Calculated properties

PBEsol on HSE06 geometries predicts that an O vacancy with added Cl (charge +1; 6.4 Å into the amorphous InGaZnO4 from the interface; nearest its centre are Cl at 0.0 Å, Ga at 2.3 Å and Ga at 2.5 Å) in a stack of model 2 of an amorphous SiO2 film on amorphous InGaZnO4 (remark: atoms' shifts narrowly missed their lab check; one small model of the interface; includes a wider rearrangement of the stack) has a Ga 2p ΔBE due to the defect (initial state, single atom, r = 3.0 Å from the defect centre) of 0.64 eV, a defect-induced O 1s core-level binding energy shift (initial-state approximation, single atom at 3.2 Å from the defect centre, 3rd highest in value of 3 groups there) of -0.32 eV, a defect-induced O 1s BE shift without final-state effects (one atom 3.2 Å from the defect center, 2nd highest signed value of the 3 site types there) of 0.22 eV, a defect-induced chemical shift of the oxygen 1s binding energy (initial state, one atom, highest value among 3 environments at 3.2 Å from the defect centre) of 1.11 eV, an O 1s ΔBE due to the defect (initial state, single atom, r = 3.3 Å from the defect centre) of 0.43 eV and a defect-induced initial-state O 1s binding-energy shift for one atom 3.4 Å from the defect center (lower-valued of 2 site types at that distance) of 0.09 eV.